C diffusing outward at the Si/Ti-terminated (131) surface of TiSi₂ in the C54 structure, axes a < b < c, 1.4 C atoms/nm², from its most stable site up to 2.15 Å deep to that on the surface; BEEF-vdW + harmonic transition-state theory on rescaled rev-vdW-DF2 geometries and vibrations (remark: not checked against measurements; a host atom moved far off its site; a lower minimum on the inner side makes the barrier from there higher; the highest saddle may be that of a move along the surface; rough, as the saddle is mainly a motion of other atoms; the saddle leads to a state with a displaced host atom); log10 of the rate constant in s⁻¹ (200 °C) 9.5; log10 of the rate constant in s⁻¹ (300 °C) 10.1; log10 of the rate constant in s⁻¹ (400 °C) 10.5
near-surface diffusion of C away from the bulk in Si/Ti-terminated TiSi(210), axes b < c < a, 1.0 C atoms/nm², from its most stable site up to 2.15 Å deep to that on the surface; r2SCAN+rVV10 + harmonic transition-state theory on rescaled rev-vdW-DF2 geometries and vibrations (remark: not checked against measurements; a host atom moved far off its site); log10 of the rate constant in s⁻¹ (200 °C) 3.1; log10 of the rate constant in s⁻¹ (300 °C) 4.8; log10 of the rate constant in s⁻¹ (400 °C) 6.0
S diffusion into the Ru(0001) surface, 1.7 S atoms/nm², from its most stable site on the surface to that 2.15 to 4.3 Å deep; rev-vdW-DF2 + harmonic transition-state theory (remark: not checked against measurements; the saddle leads to a state with a displaced host atom); log10 of the rate constant in s⁻¹ (200 °C) -60.4; log10 of the rate constant in s⁻¹ (300 °C) -47.7; log10 of the rate constant in s⁻¹ (400 °C) -38.8